DFT results

[r2SCAN meta-GGA] monoclinic Ca2Ir2Al (C2/c): DOS(EF) = 0.48 per eV per atom